Task: estimate the r2SCAN+rVV10 result for CaAl3(NO2)F12 in R-3m.
Answer: E_f -3.2 eV atom⁻¹

Task: estimate the r²SCAN result for MgP4 in P21/c.
Answer: E_f -0.4 eV atom⁻¹

Q: What does r²SCAN give for tetragonal Zr2CN in #141?
A: The E_f is -1.5 eV atom⁻¹.

Q: What does HSE06 give for monoclinic Sn2OF2 in #12?
A: The E_f is -1.9 eV atom⁻¹.

Task: estimate the r²SCAN result for Ti3Si in P63/mmc.
Answer: E_f -0.5 eV atom⁻¹

Task: estimate the HSE06 result for BaSrInSbO6 in R3.
Answer: E_f -2.2 eV atom⁻¹

Q: What does r2SCAN+rVV10 give for tetragonal ZnGa2GeP4 in #121?
A: The E_f is -0.4 eV atom⁻¹.

Q: What does PBEsol give for ScAsSe in P4/nmm?
A: The E_f is -1.3 eV atom⁻¹.

Task: estimate the r²SCAN result for tetragonal Be4B in #87.
Answer: E_f 0.3 eV atom⁻¹
In experiments on Be4B (P4/nmm), the formation enthalpy is -18.8 kcal/mol, or -0.163 eV/atom (298 K).

Task: estimate the r²SCAN result for NbNF in P4/mmm.
Answer: E_f -2.1 eV atom⁻¹

Task: estimate the r²SCAN result for Y5Bi2O6F9 in Aem2.
Answer: E_f -3.6 eV atom⁻¹

Q: What does HSE06 give for trigonal MgSi10C10 in #156?
A: The E_f is -0.2 eV atom⁻¹.

Task: estimate the r²SCAN result for cubic Ni7Zn in #225.
Answer: E_f 0.0 eV atom⁻¹

Task: estimate the r²SCAN result for Y2Be2SiO7 in P-421m.
Answer: E_f -3.4 eV atom⁻¹

Q: What does PBEsol give for gamma-CuBe?
A: The E_f is -0.1 eV atom⁻¹.

Q: What does r²SCAN give for trigonal Gd2N in #164?
A: The E_f is -1.1 eV atom⁻¹.